Calculated properties

Task: estimate the HSE06 result for a neutral P vacancy (VP) in Ga$_{4}$N$_{2}$PAs (Pm, No. 6) (32-atom supercell).
Answer: density of states within about 0.4 eV of the Fermi level 0.092 states/eV per atom

Task: estimate the PBEsol result for a thin (100)-oriented layer of RuCoNiAl (about 7 Å thick, with iridium in place of the outermost aluminum).
Answer: net magnetic moment 0.63 μB per atom

Task: estimate the DD-r²SCANH result for Sn substituting for Bi in Cs2Rb2HgBi2 (R-3m) (1 in 8).
Answer: net spin moment of the cell 1 μB and largest spin moment on one atom 0.276 μB

Q: What does HISS give for the (001) surface of TaRh$_{2}$ (Cmcm, No. 63) (film thickness 5.8 Å)?
A: The work function is 4.63 eV.

Q: What does r²SCAN+D3(BJ)-ATM+SOC give for a sheet of Sn2Se3Te (Pm) (1 layer) (remark: doubtful)?
A: The ionization potential is 5.69 eV.

Task: estimate the rVV10 result for neutral O in an interstitial position (O$_{\mathrm{i}}$) in ZrSnS$_{4}$ (C2/m, No. 12) (supercell size: 36 atoms, reference: pure elements).
Answer: formation energy -1.14 eV

Q: What does PBEsol give for Cd on the vanadium site (Cd$_{\mathrm{V}}$) in MgV$_{2}$O$_{5}$ (Cmcm, No. 63) (with 8.33% cadmium)?
A: The lattice constant a is 3.640 Å, the lattice constant b is 9.984 Å, the lattice constant c is 10.94 Å, the mean distance from the doped site to its nearest neighbour is 2.127 Å and the change in volume per atom is -1.198 %.

Task: estimate the AK13 result for strontium metaantimonate (C2/m, No. 12) (remark: doubtful).
Answer: hole mass (harmonic mean over directions) 4.121 m_e

Task: estimate the LDA result for Mn on the Si site (MnSi) (site 2 of 3) in ordered Ge$_{0.8125}$Si$_{0.1875}$ (Cm, No. 8) (substitution level 1/12) (remark: doubtful: the moment doesn't fit the electron count, so bands are partly filled on this k-mesh).
Answer: calculated gap between filled and empty levels 0.000 eV

Task: estimate the r2SCAN result for a neutral Co vacancy (VCo) in Nb$_{2}$CoPt (P4/mmm, No. 123) (32-atom supercell).
Answer: density of states within about 0.4 eV of the Fermi level 0.826 states/eV per atom, spin polarisation near the Fermi level -10.88 %, net spin moment of the cell 6.896 μB and largest spin moment on one atom 1.559 μB

Q: What does MS-B86bl give for a neutral Sn-on-Hf antisite in HfNi6Sn (P4/mmm) (32-atom cell, from the pure elements) (remark: doubtful: it includes the strain energy of another functional's geometry)?
A: The formation energy is 1.42 eV.

Task: estimate the PET-MAD-S 1.6+D3(BJ) (machine-learned potential) result for FrSnBr3 (Pm-3m).
Answer: bulk modulus 24 GPa

Task: estimate the r²SCAN+D3(BJ)-ATM result for Zn substituting for Al (site 1 of 2) in Al (P4132) (1 in 40) (remark: doubtful).
Answer: density of states within about 0.4 eV of the Fermi level 0.359 states/eV per atom

Task: estimate the LDA result for RhPt$_{2}$Cu$_{2}$Ni$_{3}$ (C2/m, No. 12).
Answer: density of states within about 0.4 eV of the Fermi level 1.437 states/eV per atom

Task: estimate the r2SCAN result for Hg2Zn3S3Te2 (Cm).
Answer: formation energy -0.52 eV per atom

Q: What does MACE-MPA-0 (machine-learned potential) give for Mg4SnGeO8 (F-43m)?
A: The volume is 11.1 Å³ per atom.

Q: What does HSE06+D3(BJ) give for a two-dimensional (2D) nanosheet of ordered Cd$_{0.5}$Hg$_{0.5}$Te (P2$_{1}$/c, No. 14) (number of layers: 3)?
A: The calculated smallest direct gap is 1.399 eV and the hole mass (harmonic mean over directions) is 0.297 m_e.

Q: What does PBEsol give for a neutral Al vacancy (VAl) (next to 6 Al, 6 Co and 2 Cu) in Co$_{5}$CuAl$_{6}$ (Cmmm, No. 65) (36-atom supercell)?
A: The density of states within about 0.4 eV of the Fermi level is 0.538 states/eV per atom, the net spin moment of the cell is 0.000 μB, the largest spin moment on one atom is 0.000 μB and the spin polarisation near the Fermi level is 1.55 %.

Q: What does WC give for Cs$_{2}$AuH$_{5}$ (I4mm, No. 107) (remark: doubtful: it includes the strain energy of another functional's geometry)?
A: The formation energy is -0.18 eV per atom.

Q: What does r2SCAN give for ZnMoN$_{2}$ (P6$_{3}$/mmc, No. 194)?
A: The formation energy is -0.42 eV per atom.

Task: estimate the HSE06 result for the (10-11) surface of HfTi6Sn4 (R-3m) (14.3 Å film).
Answer: work function 3.76 eV

Task: estimate the PET-MAD-S 1.6 (machine-learned potential) result for ordered Ba$_{5}$As$_{0.5}$P$_{2.5}$ (Amm2, No. 38).
Answer: highest zone-centre vibration of the computed cell 212.8 cm⁻¹

Task: estimate the GAM result for a neutral Mg vacancy (VMg) in MgScS$_{2}$ (R$\bar{3}$m, No. 166) (supercell size: 28 atoms, reference: pure elements).
Answer: formation energy -1.16 eV

Q: What does r2SCAN give for the (100) surface of HfTi2C (Cmmm) (9.2 Å film)?
A: The surface energy is 1.98 J/m².

Q: What does DSH give for Y$_{3}$NO$_{3}$ (R$\bar{3}$m, No. 166)?
A: The calculated widest gap near the Fermi level is 4.073 eV and the calculated gap between filled and empty levels is 4.073 eV.

Q: What does r2SCAN give for Sn on the Sb site (SnSb) in Na$_{2}$ScSbTe$_{4}$ (P2/m, No. 10) (substitution level 1/4)?
A: The lattice constant a is 7.546 Å, the lattice constant b is 4.307 Å, the lattice constant c is 7.881 Å, the mean distance from the doped site to its 6 nearest neighbours is 3.065 Å and the change in volume per atom is -0.189 %.

Task: estimate the r2SCAN result for P on the S site (PS) (site 1 of 8) in Hf$_{2}$ZrNbS$_{8}$ (P3m1, No. 156) (substitution level 1/24) (remark: doubtful: it includes the strain energy of another functional's geometry).
Answer: substitution energy 2.87 eV

Q: What does HSE06 give for the (11$\bar{2}$0) surface of HgAs$_{2}$ (P$\bar{3}$m1, No. 164) (film thickness 9.2 Å)?
A: The ionization potential is 4.88 eV.

Task: estimate the r2SCAN result for Bi on the Ni site (BiNi) in awaruite (Ni$_{3}$Fe) (substitution level 1/24) (remark: doubtful: it includes the strain energy of another functional's geometry).
Answer: substitution energy 2.72 eV

Task: estimate the HSE12 result for a two-dimensional (2D) nanosheet of GeBi$_{2}$Se$_{4}$ (R$\bar{3}$m, No. 166) (1L).
Answer: ionization potential 6.20 eV

Task: estimate the r²SCAN+SOC result for Na substituting for Si in Hf2Si (I4/mcm) (1 in 8) (remark: doubtful: it includes the strain energy of another functional's geometry).
Answer: substitution energy 5.52 eV

Q: What does rev-vdW-DF2 give for Mo on the W site (MoW) in TaWS$_{2}$Se$_{2}$ (P3m1, No. 156) (substitution level 1/4)?
A: The substitution energy is -0.33 eV.